DFT results

Compound	Symmetry	Case	Functional	Remark	Result
Hf$_6$In$_2$N	P$\bar{3}$m1	-	GGA-PBEsol	-	bulk modulus 128 GPa
BaMgBiH	P3m1	neutral H vacancy, 32-atom cell	r²SCAN+rVV10	-	total magnetic moment per cell 1 μB; largest local magnetic moment (spin contribution) 0.115 μB
Ti$_2$CoCu	P4mm	-	SevenNet-l3i5 (machine-learned potential)	doubtful: it relaxed to a cell whose proportions differ from the given one's by over 8%	G$_{VRH}$ 55.83 GPa; E$_{VRH}$ 153.1 GPa; elastic constant C$_{11}$ 234.3 GPa; elastic constant C$_{12}$ 185.3 GPa; elastic constant C$_{13}$ 167.6 GPa; elastic constant C$_{33}$ 274.4 GPa
(100) La$_4$Ag$_3$Sn surface	I4/mmm	5.4 Å thick film	LDA	-	calculated electronic band gap 0.00 eV